## TiSi2 on Si(001), with segregated In
r²SCAN results
interface energy E_int: 1.56 J/m^2

## Ru2Si/ZnS(110) contact
r²SCAN results
interface energy E_int: 1.49 J/m^2

## TaV2/AlGaN2(0001) contact
r²SCAN results
interface energy E_int: -0.24 J/m^2

## NiB on ZnS(001)
r²SCAN results
interface energy E_int: 1.39 J/m^2

## YIn/diamond(001) contact
r²SCAN results
interface energy E_int: 1.98 J/m^2

## NbH2/GaN(0001) contact
r²SCAN results
interface energy E_int: -0.30 J/m^2

## Be/In2AsP(110) contact
r²SCAN results
interface energy E_int: 1.58 J/m^2

## ScPd2Ga/Ge(001) contact
r²SCAN results
interface energy E_int: 0.61 J/m^2

## HfGa2/c-BN(001) contact
r²SCAN results
interface energy E_int: 3.35 J/m^2

## V3Rh/diamond(110) contact
r²SCAN results
interface energy E_int: 3.34 J/m^2

## Mo2C on AlN(0001)
r²SCAN results
interface energy E_int: 2.25 J/m^2

## CaMg2/ZnO(10-10) contact
r²SCAN results
interface energy E_int: -6.80 J/m^2

## Zr3Si2/Si(111) contact, with B segregated at the interface
r²SCAN results
interface energy E_int: 0.71 J/m^2

## Cd/AlN(000-1) contact
r²SCAN results
interface energy E_int: 1.78 J/m^2

## VP/AlGaN2(10-10) contact
r²SCAN results
interface energy E_int: 2.20 J/m^2

## TaC/O-terminated diamond(001) contact
r²SCAN results
interface energy E_int: -0.94 J/m^2

## YSi on Si(001), with segregated Sb
r²SCAN results
interface energy E_int: 0.85 J/m^2

## CuSe2 on Ge(001)
r²SCAN results
interface energy E_int: 0.15 J/m^2

## Ti/BP(110) contact
r²SCAN results
interface energy E_int: -0.20 J/m^2

## WB2/3C-SiC(110) contact
r²SCAN results
interface energy E_int: 3.23 J/m^2

## NbCrN/InGaP2(001) contact
r²SCAN results
interface energy E_int: 0.29 J/m^2

## TiPdGe/Ge(111) contact
r²SCAN results
interface energy E_int: 0.87 J/m^2

## ErSb/α-Ga2O3(0001) contact
r²SCAN results
interface energy E_int: -3.39 J/m^2

## La3Se4/N-terminated diamond(001) contact
r²SCAN results
interface energy E_int: 2.37 J/m^2

## Pt3Te4/6H-SiC(000-1) contact
r²SCAN results
interface energy E_int: 0.80 J/m^2

## ScSi/GaP(001) contact
r²SCAN results
interface energy E_int: -0.73 J/m^2

## RhBi2/Si(111) contact
r²SCAN results
interface energy E_int: -0.03 J/m^2

## ScSi/Cd2SeTe(001) contact
r²SCAN results
interface energy E_int: -0.34 J/m^2

## Ni/AlGaN2(10-10) contact
r²SCAN results
interface energy E_int: 2.35 J/m^2

## PtSi/Si(001) contact, with Bi segregated at the interface
r²SCAN results
interface energy E_int: 0.88 J/m^2

## Eu/ZnO(10-10) contact
r²SCAN results
interface energy E_int: -3.90 J/m^2

## TaNi2/AlGaN2(10-10) contact
r²SCAN results
interface energy E_int: 1.59 J/m^2